Calculated properties

[LAK + Boltzmann transport with a constant mean free path] scandium iridium silicide Sc4Ir7Si6 in Im-3m, No. 229, r2SCAN lattice parameters and atomic positions (remark: the same calculation in r2SCAN missed its lab check; the mean Hall coefficient's sign depends on the scattering that is assumed): ordinary Hall effect (OHE) coefficient at 295 K (weak field, negative for electrons) = -0.038 ×10⁻¹⁰ m³/C